1. ordered AgGaTe$_{0.5}$S$_{1.5}$ in C2, No. 5: BSE on r2SCAN S K-edge XLD 0.09 Mb, BSE core-exciton binding energy of the first S K-edge peak -0.5 eV
2. Cu$_{3}$TaSe$_{3}$S in R3m, No. 160: BSE on r2SCAN S K-edge XLD 0.28 Mb, BSE core-exciton binding energy of the first S K-edge peak 0.9 eV
3. KH$_{2}$PO$_{3}$S in Cm, No. 8: BSE on r2SCAN S K-edge XLD 0.80 Mb, BSE core-exciton binding energy of the first S K-edge peak 3.3 eV